Computed values

Compound; Case; Theory; Remark; Result
pristine TiN(100); "reaction MoO2Br2 → MoO2Br2* (between the inhibitors) at a full inhibitor layer of aniline (bound by aniline → C6H6N* + ½ H2; 4.5 per nm²), 1.78 nm² cell, gas at 10 Pa"; transition-state theory on optB88-vdW//r²SCAN+rVV10; "not checked against measurements; from a constrained structure, not a true saddle; the top may be a constrained point on the way into the layer; with estimated vibrations"; "log10 of the reverse rate constant in s⁻¹ at 400 °C -6.2; log10 of the reaction probability per impingement at T = 400 °C -8.9"
W (110), bare; "reaction RuCp2 → C10H9Ru* + H* (by C-H scission; RuCp2 = bis(cyclopentadienyl)ruthenium), 1.13 nm² cell, gas at 10 Pa"; transition-state theory on r²SCAN+rVV10; "this method missed its lab check on sticking probabilities; crowded by its periodic images; with estimated vibrations"; "log10 of the reverse rate constant in s⁻¹ at 250 °C 3.4; log10 of the reaction probability per impingement at T = 250 °C 0.0"
bare Ru(0001); "reaction MoO2Cl2 → MoOCl2* + O* at a full inhibitor layer of trimethoxy(propyl)silane (bound by Si(nPr)(OMe)3 → SiC6H15O3* + ½ H2; 1.9 per nm²), 1.57 nm² cell, gas at 10 Pa"; transition-state theory on r²SCAN+rVV10; "not checked against measurements; from a constrained structure, not a true saddle; the inhibitors move aside, over an unknown barrier; the top may be a constrained point on the way into the layer; with estimated vibrations"; log10 of the reverse rate constant in s⁻¹ at 400 °C 1.7
a-HfO2 with an OH site density of 6.7 sites/nm²; reaction MoF6 → MoF5* + F* (with one of the surface's O pulled off it and onto the Mo in the product's settled form), 1.19 nm² cell, gas at 10 Pa; transition-state theory on r²SCAN+rVV10; "this method missed its lab check on sticking probabilities; a higher saddle may lie on the way; one patch of a glass that a learned potential made; other bonds change too"; "log10 of the reverse rate constant in s⁻¹ at 250 °C 1.5; log10 of the reaction probability per impingement at T = 250 °C 0.0"
a-Al2O3 with an OH site density of 7.2 sites/nm²; "reaction O-H* + MoCl5 → O-MoCl4* + HCl at a full inhibitor layer of butyltrihydroxysilane (bound by Si(nBu)(OH)3 + OH* → SiC4H11O3* + H2O; 3.6 per nm²), less one molecule per cell,, 1.11 nm² cell, gas at 10 Pa"; transition-state theory on optB88-vdW//r²SCAN+rVV10; "not checked against measurements; a product has no bond to the surface, and might desorb; an unconfirmed saddle; one patch of a glass that a learned potential made; the reference layer relaxed to a lower form; the slab has a lower form; with estimated vibrations"; log10 of the reverse rate constant in s⁻¹ at 400 °C 11.8
native oxide of tungsten, modeled as amorphous WO3 with 4.1 OH per nm²; "reaction O-H* + MoCl5 → O-MoCl4* + HCl at a full inhibitor layer of bis(dimethylamino)dimethylsilane (bound by SiMe2(NMe2)2 + 2 H* → SiC4H13N* + C2H7N; 2.0 per nm²), less one molecule per cell,, 1.46 nm² cell, gas at 10 Pa"; transition-state theory on optB88-vdW//r²SCAN+rVV10; "not checked against measurements; a product has no bond to the surface, and might desorb; a structure isn't fully relaxed; a surface atom is drawn up, over an unknown barrier; from a constrained structure, not a true saddle; one patch of a glass that a learned potential made; with estimated vibrations"; log10 of the reverse rate constant in s⁻¹ at 400 °C 10.7
methylated amorphous SiO2 (a model of SiOCH), with 2.8 Si-CH3 and 1.4 OH per nm², carrying the product of O-H* + Ru(C6H6)(chd) → O-Ru(C6H6)(chd·H)*; reaction Ru(C6H6)(chd·H)* + H2 → Ru(chd·H)(H2)* + C6H6 (with further changes of bonds), 1.45 nm² cell, gas at 10 Pa; transition-state theory on ωB97M-V//r²SCAN+rVV10; "not checked against measurements; a lower path may exist; one patch of a glass that a learned potential made; other bonds change too; the slab may have a lower form"; log10 of the reverse rate constant in s⁻¹ at 250 °C 9.4
a-Ta2O5 with an OH site density of 4.7 sites/nm²; reaction O-H* + MoF6 → O-MoF5* + HF, 1.27 nm² cell, gas at 10 Pa; transition-state theory on rev-vdW-DF2//r²SCAN+rVV10; "this method missed its lab check on sticking probabilities; a lower path may exist; a proton moves first, over the path's highest saddle; one patch of a glass that a learned potential made; other bonds change too; the slab has a lower form"; "log10 of the reverse rate constant in s⁻¹ at 250 °C 6.9; log10 of the reaction probability per impingement at T = 250 °C -0.1"
amorphous Si3N4 with 4.3 NH2 and 4.3 NH per nm²; "reaction [C4H10N]H* + RuO4 → [C4H10N]ORuO2(OH)* at a full inhibitor layer of butylamine (bound by BuNH2 → C4H11N*; 1.7 per nm²), less one molecule per cell,, 1.16 nm² cell, gas at 10 Pa"; transition-state theory on HSE06-D3(BJ)//r²SCAN+rVV10; "not checked against measurements; a higher saddle may lie on the way; a lower path may exist; an unconfirmed saddle; its edge-sharing tetrahedra may be unusually reactive; one patch of a glass that a learned potential made; the slab has a lower form; with estimated vibrations"; "log10 of the reverse rate constant in s⁻¹ at 250 °C -14.5; log10 of the reaction probability per impingement at T = 250 °C -4.7"
Mo (110), bare; "reaction Mo(CO)6 → Mo(CO)5* + CO* at a full inhibitor layer of butanethiol (bound by BuSH → C4H9S* + ½ H2; 5.9 per nm²), 1.54 nm² cell, gas at 10 Pa"; transition-state theory on optB88-vdW//r²SCAN+rVV10; "not checked against measurements; a higher saddle may lie on the way; from a constrained structure, not a true saddle; other bonds change too; the inhibitors move aside, over an unknown barrier; the top may be a constrained point on the way into the layer; with estimated vibrations"; log10 of the reverse rate constant in s⁻¹ at 250 °C -8.6
AlN(0001) with a mixed 3:1 NH2:NH3 termination, one group on every top Al atom; reaction N-H* + MoCp2H2 → N-MoH2(C5H5)* + CpH (MoCp2H2 = bis(cyclopentadienyl)dihydridomolybdenum), 1.00 nm² cell, gas at 10 Pa; transition-state theory on optB88-vdW//r²SCAN+rVV10; "r2SCAN+rVV10 missed its lab check on sticking probabilities; other bonds change too; the polar slab has an unscreened field"; log10 of the reverse rate constant in s⁻¹ at 250 °C 7.6
Cu (111), bare; "reaction Hf(NMe2)4 → C8H23HfN4* + H* (by C-H scission; Hf(NMe2)4 = tetrakis(dimethylamido)hafnium) at a full inhibitor layer of butyl(dimethylamino)dimethylsilane (bound by SiMe2(nBu)(NMe2) → SiC8H20N* + ½ H2; 1.3 per nm²), less one molecule per cell,, 1.48 nm² cell, gas at 10 Pa"; transition-state theory on r²SCAN+rVV10; "not checked against measurements; no path to this product was searched; with estimated vibrations"; log10 of the reverse rate constant in s⁻¹ at 250 °C 6.3